Calculated properties

a free-standing (100) film of 8 cation layers cut from tetragonal (P42/nmc) HfO2, indexed on a 3.6 × 3.6 × 5.2 Å cell, with 1 HF taken up on each face per 37 Å² cell
functional: one-shot HSE06 on r2SCAN+rVV10 orbitals and geometries
remark: not checked against measurements
E(parent bulk) − E(monoclinic P21/c bulk): 155.5 meV per cation

free-standing ZrO<sub>2</sub> slab (parent phase: polar orthorhombic Pca21, orientation: (001), cation layers: 4), c as polar axis, both surfaces F-substituted, each with 2 × (2 F for one O) per 27 Å², P+ and P− faces as cut
functional: PBEsol on r2SCAN+rVV10 geometries
remark: not checked against measurements
E(parent bulk) − E(monoclinic P21/c bulk): 52.3 meV per cation

free-standing Hf<sub>0.5</sub>Zr<sub>0.5</sub>O<sub>2</sub> slab (parent phase: polar orthorhombic Pca21, orientation: (111), cation layers: 5), c-axis polarization, alternating hafnium and zirconium planes, H<sub>2</sub>O uptake of 5 per 45 Å² per side
functional: PBEsol on r2SCAN+rVV10 geometries
remark: not checked against measurements
E(parent bulk) − E(monoclinic P21/c bulk): 55.2 meV per cation